| Crystal | Symmetry | Case | experimental value | Theory | Result |
|---|---|---|---|---|---|
| In5As2Sb3 | #44 | -3% equibiaxial strain in (001) | - | HISS | volume 30.6 Å³/atom |
| In | I4/mmm | -0.8% uniaxial strain along [110] | unstrained In (I4/mmm): electron–phonon coupling constant = 0.8 (recommended thermodynamic lambda) | r²SCAN | electron-phonon coupling constant λ 1.215; electrons' mean free path at 300 K 7.152 nm |